First-principles data

* Ta6Cr7 (R-3m): r2SCAN meta-GGA interband part of Im ε(ω) at a photon energy of 3 eV 21, interband part of Im ε(ω) at a photon energy of 5 eV 9.9
* Th2Ru2Tl (Cmmm): r2SCAN meta-GGA interband part of Im ε(ω) at a photon energy of 0.5 eV 55, interband part of Im ε(ω) at a photon energy of 0.75 eV 34, interband part of Im ε(ω) at a photon energy of 1 eV 30, interband part of Im ε(ω) at a photon energy of 1.25 eV 30, interband part of Im ε(ω) at a photon energy of 1.5 eV 25, interband part of Im ε(ω) at a photon energy of 2 eV 20
* Ba2PdCuAl6 (R-3m): r2SCAN meta-GGA interband part of Im ε(ω) at a photon energy of 3 eV 15, interband part of Im ε(ω) at a photon energy of 5 eV 4.2
* Mg3Ag12Al (P4/mmm): r2SCAN meta-GGA interband part of Im ε(ω) at a photon energy of 0.5 eV 52, interband part of Im ε(ω) at a photon energy of 0.75 eV 18, interband part of Im ε(ω) at a photon energy of 1 eV 7.1, interband part of Im ε(ω) at a photon energy of 1.25 eV 3.1, interband part of Im ε(ω) at a photon energy of 1.5 eV 2.0, interband part of Im ε(ω) at a photon energy of 2 eV 1.0
* Sc3MgRh4 (R-3m): r2SCAN meta-GGA interband part of Im ε(ω) at a photon energy of 3 eV 8.4, interband part of Im ε(ω) at a photon energy of 5 eV 13
* Co2MnAl (Fm-3m): r2SCAN meta-GGA interband part of Im ε(ω) at a photon energy of 0.5 eV 56, interband part of Im ε(ω) at a photon energy of 0.75 eV 30, interband part of Im ε(ω) at a photon energy of 1 eV 23, interband part of Im ε(ω) at a photon energy of 1.25 eV 20, interband part of Im ε(ω) at a photon energy of 1.5 eV 20, interband part of Im ε(ω) at a photon energy of 2 eV 15
* MgAg4Sb (C2/m): r2SCAN meta-GGA interband part of Im ε(ω) at a photon energy of 3 eV 8.7, interband part of Im ε(ω) at a photon energy of 5 eV 4.2
* SrPd2AsP (I4mm): r2SCAN meta-GGA interband part of Im ε(ω) at a photon energy of 0.5 eV 23, interband part of Im ε(ω) at a photon energy of 0.75 eV 18, interband part of Im ε(ω) at a photon energy of 1 eV 14, interband part of Im ε(ω) at a photon energy of 1.25 eV 12, interband part of Im ε(ω) at a photon energy of 1.5 eV 9.6, interband part of Im ε(ω) at a photon energy of 2 eV 14